Relaxed structures from a DFT study of CH2CHCC adsorbed on Al-terminated Ni2Al3(10-11)

They can include metastable forms and reference structures, such as a clean host or a free molecule. Learned potentials proposed many of the starting structures, and made any amorphous part.

A slab (Al60C4H3Ni30), relaxed in rev-vdW-DF2 with the first 50 atoms held:
97
Lattice="11.7163 0 0 -5.5533 10.3166 0 0 0 25" pbc="T T F"
Al 5.361 1.13 6
Al 1.908 3.193 6
Al -1.546 5.256 6
Al 6.716 7.32 6
Al 3.262 9.383 6
Al 2.685 0.572 6.107
Al 8.154 1.882 6.054
Al -0.769 2.635 6.107
Al 4.7 3.946 6.054
Al 7.493 4.698 6.107
Al 1.246 6.009 6.054
Al 4.039 6.762 6.107
Al -2.208 8.072 6.054
Al 0.585 8.825 6.107
Al 6.055 10.136 6.054
Ni 9.837 0.777 7.418
Ni 6.383 2.841 7.418
Ni 2.929 4.904 7.418
Ni -0.524 6.967 7.418
Ni -3.978 9.031 7.418
Ni 7.162 0.221 7.528
Ni 3.708 2.284 7.528
Ni 0.254 4.348 7.528
Ni -3.2 6.411 7.528
Ni 5.063 8.474 7.528
Al 2.598 0.427 8.839
Al -0.856 2.49 8.839
Al 7.407 4.553 8.839
Al 3.953 6.617 8.839
Al 0.499 8.68 8.839
Al 5.391 1.179 8.892
Al 8.184 1.932 8.946
Al 1.937 3.243 8.892
Al 4.73 3.995 8.946
Al -1.517 5.306 8.892
Al 1.276 6.059 8.946
Al 6.746 7.369 8.892
Al -2.178 8.122 8.946
Al 3.292 9.433 8.892
Al 6.085 10.185 8.946
Ni 7.074 0.074 10.257
Ni 3.62 2.138 10.257
Ni 0.166 4.201 10.257
Ni -3.287 6.264 10.257
Ni 4.975 8.328 10.257
Ni 0.945 1.582 10.366
Ni 9.207 3.645 10.366
Ni 5.753 5.708 10.366
Ni 2.299 7.771 10.366
Ni -1.155 9.835 10.366
Al 8.109 1.801 11.644
Al 1.196 5.94 11.645
Al -2.253 7.985 11.608
Al 6.017 10.053 11.632
Al 5.432 1.239 11.718
Al -0.839 2.504 11.706
Al 4.631 3.859 11.686
Al 7.422 4.574 11.698
Al 3.948 6.647 11.713
Al 2.637 0.49 11.765
Al 1.942 3.3 11.781
Al -1.492 5.34 11.769
Al 6.762 7.398 11.761
Al 0.543 8.726 11.762
Al 3.337 9.467 11.761
Ni -1.254 9.635 13.101
Ni 9.869 0.88 13.243
Ni 0.855 1.355 13.24
Ni 6.44 2.964 13.223
Ni 9.12 3.453 13.201
Ni 2.999 4.998 13.237
Ni 5.642 5.549 13.192
Ni -3.971 9.075 13.231
Ni -0.46 7.022 13.253
Ni 2.133 7.603 13.269
Al -2.388 7.747 14.333
Al 5.239 1.218 14.363
Al 7.946 1.65 14.429
Al 1.119 5.672 14.427
Al 3.107 9.441 14.443
Al 5.808 9.82 14.389
Al -0.671 2.691 14.45
Al 2.05 3.094 14.478
Al 7.558 4.769 14.452
Al -1.522 5.214 14.474
Al 4.04 6.867 14.465
Al 6.683 7.295 14.484
Al 2.633 0.364 14.609
Al 4.661 3.869 14.61
Al 0.419 8.811 14.717
C 3.663 2.4 15.456
C 3.869 1.078 15.992
C 5.047 0.543 16.547
C -0.179 9.401 16.621
H -1.074 8.795 16.855
H 5.742 1.24 17.041
H 0.584 9.189 17.383

A slab (Al60C4H3Ni30), relaxed in rev-vdW-DF2 with the first 50 atoms held:
97
Lattice="11.7163 0 0 -5.5533 10.3166 0 0 0 25" pbc="T T F"
Al 5.361 1.13 6
Al 1.908 3.193 6
Al -1.546 5.256 6
Al 6.716 7.32 6
Al 3.262 9.383 6
Al 2.685 0.572 6.107
Al 8.154 1.882 6.054
Al -0.769 2.635 6.107
Al 4.7 3.946 6.054
Al 7.493 4.698 6.107
Al 1.246 6.009 6.054
Al 4.039 6.762 6.107
Al -2.208 8.072 6.054
Al 0.585 8.825 6.107
Al 6.055 10.136 6.054
Ni 9.837 0.777 7.418
Ni 6.383 2.841 7.418
Ni 2.929 4.904 7.418
Ni -0.524 6.967 7.418
Ni -3.978 9.031 7.418
Ni 7.162 0.221 7.528
Ni 3.708 2.284 7.528
Ni 0.254 4.348 7.528
Ni -3.2 6.411 7.528
Ni 5.063 8.474 7.528
Al 2.598 0.427 8.839
Al -0.856 2.49 8.839
Al 7.407 4.553 8.839
Al 3.953 6.617 8.839
Al 0.499 8.68 8.839
Al 5.391 1.179 8.892
Al 8.184 1.932 8.946
Al 1.937 3.243 8.892
Al 4.73 3.995 8.946
Al -1.517 5.306 8.892
Al 1.276 6.059 8.946
Al 6.746 7.369 8.892
Al -2.178 8.122 8.946
Al 3.292 9.433 8.892
Al 6.085 10.185 8.946
Ni 7.074 0.074 10.257
Ni 3.62 2.138 10.257
Ni 0.166 4.201 10.257
Ni -3.287 6.264 10.257
Ni 4.975 8.328 10.257
Ni 0.945 1.582 10.366
Ni 9.207 3.645 10.366
Ni 5.753 5.708 10.366
Ni 2.299 7.771 10.366
Ni -1.155 9.835 10.366
Al 4.643 3.866 11.639
Al -2.26 7.983 11.64
Al 2.599 0.443 11.686
Al 8.11 1.785 11.651
Al -0.838 2.518 11.73
Al 7.421 4.559 11.695
Al 1.172 5.894 11.708
Al 3.965 6.633 11.697
Al 0.486 8.679 11.673
Al 6.003 10.044 11.665
Al 5.417 1.221 11.768
Al 1.975 3.279 11.75
Al -1.505 5.356 11.762
Al 6.77 7.399 11.818
Al 3.314 9.457 11.817
Ni 2.193 7.614 13.098
Ni -1.278 9.673 13.147
Ni 0.832 1.417 13.21
Ni 9.108 3.474 13.167
Ni 5.673 5.506 13.173
Ni -3.887 9.125 13.236
Ni 9.873 0.856 13.275
Ni 6.43 2.927 13.274
Ni 2.938 5.013 13.252
Ni -0.444 7.026 13.291
Al 2.741 0.699 14.429
Al 1.762 3.309 14.433
Al 4.489 3.67 14.39
Al 7.581 4.786 14.44
Al -1.421 5.193 14.45
Al 4.107 6.776 14.418
Al -2.346 7.806 14.419
Al 0.59 8.893 14.38
Al 5.383 1.1 14.47
Al 8.028 1.669 14.452
Al -0.803 2.621 14.534
Al 5.961 9.927 14.475
Al 6.735 7.309 14.573
Al 3.193 9.398 14.586
Al 1.289 6.067 14.815
C 5.257 8.349 15.435
C 3.944 8.173 15.993
C 3.415 6.989 16.546
C 1.959 6.671 16.685
H 4.13 6.286 17.007
H 1.372 7.561 16.97
H 1.784 5.892 17.441

A slab (Al60C4H3Ni30), relaxed in rev-vdW-DF2 with the first 50 atoms held:
97
Lattice="11.7163 0 0 -5.5533 10.3166 0 0 0 25" pbc="T T F"
Al 5.361 1.13 6
Al 1.908 3.193 6
Al -1.546 5.256 6
Al 6.716 7.32 6
Al 3.262 9.383 6
Al 2.685 0.572 6.107
Al 8.154 1.882 6.054
Al -0.769 2.635 6.107
Al 4.7 3.946 6.054
Al 7.493 4.698 6.107
Al 1.246 6.009 6.054
Al 4.039 6.762 6.107
Al -2.208 8.072 6.054
Al 0.585 8.825 6.107
Al 6.055 10.136 6.054
Ni 9.837 0.777 7.418
Ni 6.383 2.841 7.418
Ni 2.929 4.904 7.418
Ni -0.524 6.967 7.418
Ni -3.978 9.031 7.418
Ni 7.162 0.221 7.528
Ni 3.708 2.284 7.528
Ni 0.254 4.348 7.528
Ni -3.2 6.411 7.528
Ni 5.063 8.474 7.528
Al 2.598 0.427 8.839
Al -0.856 2.49 8.839
Al 7.407 4.553 8.839
Al 3.953 6.617 8.839
Al 0.499 8.68 8.839
Al 5.391 1.179 8.892
Al 8.184 1.932 8.946
Al 1.937 3.243 8.892
Al 4.73 3.995 8.946
Al -1.517 5.306 8.892
Al 1.276 6.059 8.946
Al 6.746 7.369 8.892
Al -2.178 8.122 8.946
Al 3.292 9.433 8.892
Al 6.085 10.185 8.946
Ni 7.074 0.074 10.257
Ni 3.62 2.138 10.257
Ni 0.166 4.201 10.257
Ni -3.287 6.264 10.257
Ni 4.975 8.328 10.257
Ni 0.945 1.582 10.366
Ni 9.207 3.645 10.366
Ni 5.753 5.708 10.366
Ni 2.299 7.771 10.366
Ni -1.155 9.835 10.366
Al 1.202 5.934 11.643
Al 6.015 10.047 11.633
Al 2.614 0.471 11.728
Al 8.102 1.802 11.65
Al -0.862 2.504 11.693
Al 4.641 3.848 11.699
Al 7.435 4.587 11.741
Al 3.967 6.627 11.694
Al -2.27 7.945 11.707
Al 0.503 8.664 11.662
Al 5.423 1.218 11.763
Al 1.952 3.303 11.775
Al -1.469 5.341 11.764
Al 6.753 7.409 11.752
Al 3.317 9.475 11.78
Ni -1.256 9.68 13.074
Ni 0.801 1.421 13.174
Ni 9.113 3.471 13.202
Ni 5.678 5.526 13.217
Ni 2.211 7.593 13.179
Ni -3.892 9.031 13.244
Ni 9.886 0.879 13.283
Ni 6.417 2.916 13.256
Ni 3.001 5.027 13.252
Ni -0.479 7.085 13.291
Al 0.658 8.976 14.349
Al 7.931 1.595 14.422
Al -0.67 2.816 14.425
Al -1.697 5.394 14.445
Al 1.065 5.699 14.403
Al 4.149 6.881 14.435
Al 6.961 7.198 14.443
Al 5.892 9.779 14.364
Al 2.486 0.482 14.49
Al 5.156 1.183 14.463
Al 2.029 3.16 14.469
Al 3.252 9.382 14.489
Al 4.635 3.858 14.641
Al 7.495 4.61 14.563
Al -2.055 8.195 14.86
C 3.637 2.392 15.48
C 3.584 1.053 16.003
C 4.354 0.16 16.727
C -1.584 9.017 16.736
H -0.816 8.402 17.235
H -2.511 8.886 17.326
H 5.168 0.5 17.388
